Simulation summary

HSE06 on r2SCAN geometries run on InGaZnO4 (amorphous, quench rate = 3 K/ps), In atom (bonded to 6 O at 2.11 to 2.39 Å), no defects, quench #3 (remark: such values missed their lab check, which had only other elements; a learned potential made the glass; the sign means little, as η is near 1) finished: C_Q(¹¹⁵In) = 212 MHz